rev-vdW-DF2//r2SCAN+rVV10 run on Si(100)-(2×1):H (one H per dimer atom), reaction Si-H* + P(NMe2)3 → Si-P(NMe2)2* + HNMe2 (ligand exchange on a hydrogen-ended surface), periodic cell with a 1.18 nm² cross section (remark: not checked against measurements) finished: E(pre-reaction complex) − E(surface) − E(gas-phase reactant) = -0.53 eV, energy of the separated products relative to the separated reactants = -0.37 eV, ΔE_rxn (separated reactants → separated products, best site found) = -0.49 eV
r2SCAN+rVV10 run on α-cristobalite SiO2(101) with 4.9 single silanols per nm², reaction O-GaEt2* + H → O-GaEt(CH2CH2)* + H2 (hydrogen abstraction by a radical; following O-H* + GaEt3 → O-GaEt2* + C2H6; the grafted Ga is bonded to one O and one OH of the surface), 1.63 nm² cell (remark: not checked against measurements; no other adsorption site was searched) finished: E(pre-reaction complex) − E(surface) − E(gas-phase reactant) = -0.03 eV
RPBE//r2SCAN+rVV10 run on H-covered Ge(110) with one adatom bound to each topmost Ge, etch step (*Ge)(*GeH)2Ge(CH3) + HCl(g) → (*Ge)(*GeH)GeCl(CH3) + *GeH2 (HCl breaking the Ge-Ge chain bond), periodic slab with a lateral area of 1.36 nm² (remark: not checked against measurements) finished: E_ads = E(surface + reactant) − E(surface) − E(reactant) = 0.07 eV, product energy minus the sum of the isolated reactant energies = 1.65 eV, reaction energy at the most favourable site found (product relative to separated reactants) = 1.61 eV
HSE06-D3(BJ)//r2SCAN+rVV10 run on (0001) face of beta-Si₃N₄ carrying 6.0 NH₂ and 6.0 NH groups per square nanometer, etch step (*N)SiF3 + H(g) → *N• + SiHF3(g) (H• breaking the last Si-N back bond, from the Si side; once the site has reacted with 2 HF), periodic slab with a lateral area of 1.50 nm² (remark: not checked against measurements) finished: E_ads = E(surface + reactant) − E(surface) − E(reactant) = -0.01 eV, energy of the separated products relative to the separated reactants = 0.87 eV, energy of the adsorbed products relative to the separated reactants = 0.55 eV, E_des of the gaseous product = 0.33 eV